Computed values

1. orthorhombic Hf3Si8Ti [C222]: PBE formation energy from the elements -0.5 eV/atom
2. monoclinic CdHg2Mg2S2Te3 [Cm], (010) slab, 8.7 Å film: LDA E_vac − E_CBM 4.2 eV
3. CoAg [P-6m2], (11-20) surface, 5.3 Å film: optB88-vdW electronic DOS in a window of about ±0.2 eV centered on the Fermi energy 1.009 states/eV per atom, spin polarization ratio near the Fermi energy -61.06 %, largest local magnetic moment (spin contribution) 1.718 Bohr magnetons
4. ScLaBiAlO6 [R3]: LDA bulk elastic modulus 160 GPa
5. tetragonal Al4CuPt [I422], neutral Cu vacancy, 24-atom cell, from the pure elements: r²SCAN (remark: doubtful: it includes the strain energy of another functional's geometry) energy of formation 1.0 eV
6. cubic BaO3Ta [Pm-3m], Ca substitutional on Ba, 1 in 8: PBE substitutional energy 0.5 eV
7. monoclinic In4S2SeTe [Pm], 2D sheet, 1 layer: r²SCAN+D4 (remark: doubtful) E_vac − E_CBM 4.1 eV
8. monoclinic Ge4Si3Sn [Cm]: GFN1-xTB (tight binding) calculated highest occupied to lowest unoccupied eigenvalue gap 0.077 eV